| Formula | Symmetry | Case | Functional | Remark | Average electronic part of the relative permittivity | Direction-averaged n(0) |
|---|---|---|---|---|---|---|
| orthorhombic InAl2As3 | Imm2 | +2% uniaxial strain along [001], other dimensions held | DFT (PBEsol) | doubtful | 11.26 | 3.355 |